Simulation summary

| Crystal | Space group | Theory | Structural energy difference relative to the I4/mmm form [meV per atom] |
|---|---|---|---|
| Ta2O5 | Cmmm, No. 65 | DFT (PBEsol) | -149.9 |